First-principles data

the transition state of the gas-phase ligand exchange SiH2I2 + Al(N(CH3)2)3 → SiHI2N(CH3)2 + AlH(N(CH3)2)2, singlet path
functional: ωB97X-D3(BJ)
breaking silicon–hydrogen bond distance: 1.49 Å
Mayer bond order of the scissile silicon–hydrogen bond: 0.77
breaking aluminum–nitrogen bond distance: 1.83 Å
Mayer bond order of the scissile aluminum–nitrogen bond: 0.91
length of the forming Si–N bond: 2.59 Å
MBO(Si···N) for the bond being formed: 0.21

intermediate in the aqueous oxidation of the Si-H bond of Si-H on the dimer of a nine-atom cage cut from Si(100) and capped with H (a cluster model of silicon) by H2O2 with NH3, 3 further explicit waters, etchant at 1 mol/L, its parts already together, multistep oxidation; at this point: adduct
functional: B3LYP-D4/C-PCM
d(Si–H) for the bond to the leaving group: 1.495 Å
Si-O bond length (entering group): 1.939 Å
angle between the newly bound group and the leaving group at the reaction center: 88 °